Calculated properties

Cu2TiTe3 [C2/m], face: (1 0 0), rich: Te by r2SCAN+rVV10 => (100) surface energy γ for the lowest-energy termination at the tellurium-rich limit 0.42 J/m²